We ran r²SCAN+rVV10 on InCuSb₂Se₅ (Cmc2₁) and found that its electron effective mass along a is 0.13 m0, its electron effective mass me* along the b direction is 0.28 m0 and its c-axis electron effective mass is 0.41 m0.

When Pt₂Ca₂Sr (Cmc2₁) is calculated with r2SCAN, the avg. Bader charge (Sr) is 1.35 e, the avg. Bader charge (Ca) is 1.28 e and the avg. Bader charge (Pt) is -1.95 e.